Within HSE06 hybrid DFT, the (010) Ba₂Y₂O₅ surface (C2/m) (4.3 Å film) is found to have a VBM depth below vacuum of 4.4 eV.
the (11-20) Cs₅CuSb₂ surface (R-3m) (6.3 Å film) was studied in r2SCAN meta-GGA, where its VBM depth below vacuum equals 1.5 eV.
Within WC, the (010) Pb₃S₂Se surface (P2₁/m) (12.0 Å film) is found to have a VBM depth below vacuum of 4.4 eV.
Within BEEF-vdW, the (11-20) Mg₃N₂ surface (R-3c) (5.4 Å film) is found to have a VBM depth below vacuum of 3.1 eV.
A two-dimensional (2D) nanosheet of InPbClI₂ (Cmcm) (3 layers) was studied in HSE06 hybrid DFT, where its VBM depth below vacuum equals 5.7 eV.
Within HSE06 hybrid DFT, the (100) InGa₄Sb₅ surface (Imm2) (8.8 Å film) is found to have a VBM depth below vacuum of 4.9 eV.
the (110) anatase TiO₂ surface (I4₁/amd) (4.0 Å film) was studied in DFT-LDA, where its VBM depth below vacuum equals 6.3 eV. Experiment gives TiO2 (anatase, I41/amd) an ionisation energy of 7.3 eV (valence band maximum relative to vacuum).
the (001) AgSbS₂ surface (P2/c) (10.8 Å film) was studied in r2SCAN meta-GGA, where its VBM depth below vacuum equals 5.6 eV.
the (010) CaCuBi surface (Pnma) (4.6 Å film) was studied in r2SCAN meta-GGA, where its VBM depth below vacuum equals 3.3 eV.
the (100) CsRbOsO₄ surface (I-4) (16.6 Å film) was studied in DFT (PBEsol), where its VBM depth below vacuum equals 4.5 eV.
the (100) Mg₂Cd₃Te₅ surface (I-4m2) (4.6 Å film) was studied in HSE06 hybrid DFT, where its VBM depth below vacuum equals 6.1 eV.
the (110) BaCrO₄ surface (I4₁/amd) (5.6 Å film) was studied in r2SCAN meta-GGA, where its VBM depth below vacuum equals 7.0 eV.